When a Zn atom (bonded to 4 O; 2.82 Å from the defect) at interstitial H (charge +1; as a hydroxyl; nearest metals Ga at 2.5 Å, Zn at 2.5 Å, Zn at 2.8 Å, Ga at 3.0 Å and Zn at 3.3 Å) in amorphous Ga-Zn-O with Ga:Zn = 1:2 is calculated with HSE06 on r2SCAN geometries (remark: such values missed their lab check; a learned potential made the glass; includes a lasting rearrangement of the glass), the ⁶⁷Zn quadrupole coupling C_Q (eQV_zz/h) is -12.7 MHz.

We ran HSE06 on r2SCAN geometries on a Zn atom (neighbours O at 1.91, 1.98, 2.00 and 2.04 Å; nearest metal Ga at 3.11 Å; 2.27 Å from the defect) at interstitial H (charge +1; as a hydroxyl; nearest metals Zn at 2.3 Å, Ga at 2.3 Å, Zn at 2.4 Å, Ga at 2.6 Å and Ga at 2.6 Å) in amorphous Ga-Zn-O with Ga:Zn = 1:1 (remark: such values missed their lab check; a learned potential made the glass) and found that its ⁶⁷Zn quadrupole coupling C_Q (eQV_zz/h) is -22.9 MHz and its ηQ is 0.22.